Calculated properties

MoO2Cl2 adsorbed on a full inhibitor layer of aniline (bound by aniline → C6H6N* + ½ H2; 2.7 per nm²), less one molecule per cell, on clean W(110) (1.48 nm² of surface per supercell) was studied in transition-state theory on rev-vdW-DF2//r2SCAN+rVV10 (remark: not checked against measurements; with estimated vibrations), where its Arrhenius activation energy of molecular desorption at 400 °C equals 5.03 eV, its common logarithm of k$_{des}$ in s⁻¹ for the molecularly adsorbed species leaving intact at 250 °C equals -30.5, its common logarithm of k$_{des}$ in s⁻¹ for the molecularly adsorbed species leaving intact at 400 °C equals -19.6 and its common logarithm of k$_{des}$ in s⁻¹ for the molecularly adsorbed species leaving intact at 550 °C equals -12.8.
HfCl4 adsorbed on a full inhibitor layer of butyl(dimethylamino)dimethylsilane (bound by SiMe2(nBu)(NMe2) + H* → SiC6H15* + C2H7N; 2.5 per nm²), less one molecule per cell, on OH-terminated amorphous HfO$_{2}$ (6.7 OH nm⁻²) (1.19 nm² of surface per supercell) was studied in transition-state theory on ωB97M-V//r2SCAN+rVV10 (remark: not checked against measurements; one patch of a glass that a learned potential made; with estimated vibrations), where its Arrhenius activation energy of molecular desorption at 250 °C equals 1.77 eV, its common logarithm of k$_{des}$ in s⁻¹ for the molecularly adsorbed species leaving intact at 150 °C equals -3.5, its common logarithm of k$_{des}$ in s⁻¹ for the molecularly adsorbed species leaving intact at 250 °C equals 0.5 and its common logarithm of k$_{des}$ in s⁻¹ for the molecularly adsorbed species leaving intact at 350 °C equals 3.2.
Tetrakis(dimethylamido)hafnium adsorbed on a full inhibitor layer of 1-hexene (bound by BuCHCH2 → C6H11* + ½ H2; 4.4 per nm²), less one molecule per cell, on bare Ru(0001) (1.57 nm² cell) was studied in transition-state theory on r2SCAN+rVV10 (remark: not checked against measurements; with estimated vibrations), where its Arrhenius activation energy of molecular desorption at 250 °C equals 0.95 eV, its log10(A$_{des}$ / s⁻¹) for molecular desorption at 250 °C equals 19.1, its common logarithm of k$_{des}$ in s⁻¹ for the molecularly adsorbed species leaving intact at 150 °C equals 7.8, its common logarithm of k$_{des}$ in s⁻¹ for the molecularly adsorbed species leaving intact at 250 °C equals 10.0 and its common logarithm of k$_{des}$ in s⁻¹ for the molecularly adsorbed species leaving intact at 350 °C equals 11.4.
HfCl4 adsorbed on α-cristobalite SiO2(101) with 4.9 OCH3 per nm² (1.63 nm² cell) was studied in transition-state theory on ωB97M-V//r2SCAN+rVV10 (remark: not checked against measurements), where its Arrhenius activation energy of molecular desorption at 250 °C equals 1.11 eV, its common logarithm of k$_{des}$ in s⁻¹ for the molecularly adsorbed species leaving intact at 150 °C equals 3.8, its common logarithm of k$_{des}$ in s⁻¹ for the molecularly adsorbed species leaving intact at 250 °C equals 6.4, its common logarithm of k$_{des}$ in s⁻¹ for the molecularly adsorbed species leaving intact at 350 °C equals 8.1 and its common logarithm of k$_{des}$ in s⁻¹ for the molecularly adsorbed species leaving intact at 450 °C equals 9.3.
Mo(CO)6 adsorbed on a full inhibitor layer of bis(dimethylamino)dimethylsilane (bound by SiMe2(NMe2)2 → SiC4H12N* + C2H6N*; 1.1 per nm²) on pristine TiN(100) (1.78 nm² of surface per supercell) was studied in transition-state theory on optB88-vdW//r2SCAN+rVV10 (remark: not checked against measurements; with estimated vibrations), where its Arrhenius activation energy of molecular desorption at 250 °C equals 0.72 eV, its common logarithm of k$_{des}$ in s⁻¹ for the molecularly adsorbed species leaving intact at 150 °C equals 11.1 and its common logarithm of k$_{des}$ in s⁻¹ for the molecularly adsorbed species leaving intact at 250 °C equals 12.8.